NiRh6Ga [C2/m] by r²SCAN → magnetisation 0.18 T, spin polarisation at Fermi level -6 %
In3GaBi4 [P-43m, No. 215] by r2SCAN+rVV10 → mean Bader basin volume (In) 27.0 Å³, mean Bader basin volume (Ga) 23.5 Å³, mean Bader basin volume (Bi) 38.6 Å³
Th7Pt3 [P63mc] by r²SCAN → volume 28.3 Å³/atom
FeAm3O6 [Cmc21] by r2SCAN+U → mean electron effective mass 11.00 m_e
Na6Mn3Br14 [P3, No. 143] by r2SCAN+U+rVV10 → electrons per atom (filled shells, Mn 3d) 5.2, band centre from the valence band top (filled shells, Mn 3d) -3.16 eV, electrons per atom (filled shells, Br 4p) 5.6, band centre from the valence band top (filled shells, Br 4p) -1.47 eV
Sr2Bi2Se5 [P-3m1, No. 164] by HSE06 → theoretical band gap 1.24 eV
Sc4FeBi [C2/c, No. 15] by r²SCAN → electrons per atom (filled shells, Sc 3d) 1.9, band centre from the Fermi level (filled shells, Sc 3d) -1.43 eV, electrons per atom (filled shells, Fe 3d) 6.9, band centre from the Fermi level (filled shells, Fe 3d) -2.19 eV, electrons per atom (filled shells, Bi 6s) 1.7, band centre from the Fermi level (filled shells, Bi 6s) -11.53 eV
Ca2AgN [Cmcm, No. 63] by r²SCAN → nearest neighbours (Ca–N) 2.38 Å, nearest neighbours (Ag–Ag) 2.83 Å